Task: estimate the DFT-r2SCAN result for AgBGeS<sub>4</sub> in I-4.
Answer: threshold energy for strong absorption (10 per micrometer) 2.535 eV, reflectivity at 589 nm 25.26 %, refractive index n (λ = 589 nm) 3.021, optical extinction coefficient at a wavelength of 589 nm 0.000, refractive index n (λ = 193 nm) 2.475 and optical extinction coefficient at a wavelength of 193 nm 1.748

Q: What does DFT-HSE06 give for Ni<sub>2</sub>CoWMoSi<sub>4</sub> in C2 (4 GPa)?
A: The density of electronic states g(E) within roughly 0.4 eV on either side of the Fermi level is 0.283 states/eV per atom.

Q: What does TASK give for GaAgSO in C2 (remark: doubtful: a label or description may not fit the structure that was computed)?
A: The optical transition energy (median) is 7.649 eV.

Task: estimate the DFT-r2SCAN result for Bi<sub>2</sub>Sc<sub>2</sub>TeSe in P4mm (+2% biaxial strain in (100), no Poisson relaxation).
Answer: density of electronic states g(E) within roughly 0.2 eV on either side of the Fermi level 0.127 states/eV per atom, strain energy 7.340 meV per atom and half-trace of the in-plane stress tensor (compression negative) 2.182 GPa